Simulation summary

Compound & Space group & Case & Method & Remark & Defect formation enthalpy ΔH_f [eV] \\
\hline
Ge1 O4 Ti1 & Cm & neutral vacant O site (site 5 of 8), 36 atoms per supercell, pure elements as reference & DFT (LDA) & doubtful: it includes the strain energy of another functional's geometry & 5.32 \\
Au1 Ca1 F4 & I4/mcm & neutral vacant F site, 24 atoms per supercell, pure elements as reference & DFT-HSE06 & doubtful: it includes the strain energy of another functional's geometry & 1.70 \\